Simulation summary

Within r2SCAN, Ca8Au2Bi (C2/m) is found to have an interband ε2 (0.5 eV) of 52, an interband ε2 (0.75 eV) of 40, an interband ε2 (1 eV) of 29, an interband ε2 (1.25 eV) of 25, an interband ε2 (1.5 eV) of 19 and an interband ε2 (2 eV) of 10.